crystal & system & method & energy of the triplet relative to the singlet [kJ/mol] \\
\hline
gaseous PtO(acac)2 & acac: acetylacetonate & PBE0-D3(BJ)//ωB97X-D3(BJ) & 1.6 \\
gaseous Ru(NH2)Cl3 & - & PW6B95-D3(BJ)//ωB97X-D3(BJ) & 22.9 \\
gaseous RhCl3(CO)2 & - & PBE0-D3(BJ)//ωB97X-D3(BJ) & 41.4 \\